Calculated properties

Compound & Space group & Theory & Result \\
\hline
tetragonal ruthenium palladium silicide (Ru$_{4}$PdSi$_{5}$) & #123 & r²SCAN & lattice constant a 2.918 Å; lattice constant c 14.89 Å; density 8.526 g/cm³; mean distance to the nearest neighbour 2.533 Å \\
Cs3AuCl2 & I4/mmm & PET-MAD-S 1.6+D3(BJ) (machine-learned potential) & formation energy -1.6 eV/atom \\